Computed values

HfSn3O8 (space group R-3m)
functional: MACE-MPA-0 (machine-learned potential)
volume per atom: 11.0 Å^3/atom